Calculated properties

DFT-PBEsol run on Co2ZrEr (space group Fm-3m) (remark: without LO-TO splitting) finished: top optical phonon = 172 cm-1